First-principles data

When a film of Rh(111) on TiSi2(001) (C49 type) is calculated with r2SCAN+rVV10 (remark: this method failed its lab check), the interface separation energy is 4.85 J/m2, the work of adhesion (limited to the metal's work of cohesion) is 4.85 J/m2 and the contact angle θ is 35 °.